Crystal, System, Functional, Remark, Result
Si(100)-(2×1)-H with singly H-terminated dimer atoms, "reaction Si-H* + SiMe3(NC4H8) → Si-SiMe3* + pyrrolidine (ligand exchange on a hydrogen-ended surface), 1.18 nm² surface cell", RPBE//r²SCAN+rVV10, not checked against measurements, "adsorption energy before reaction (negative if bound) 0.37 eV; ΔE_rxn from the separated reactants to the separated products 0.44 eV; reaction energy ΔE, separated reactants → adsorbed products (before desorption) 0.68 eV; energy needed to release the adsorbed product into the gas phase -0.24 eV"
α-quartz SiO2(0001) with 9.7 geminal silanols per nm², "etch step (*O)2SiF2 + H2S(g) → (*O)SiF2(SH) + *OH (H2S breaking the Si-O back bond), 1.44 nm² cell", rev-vdW-DF2//r²SCAN+rVV10, not checked against measurements, reactant adsorption energy (negative if bound) -0.48 eV; product energy relative to the separated reactants 0.39 eV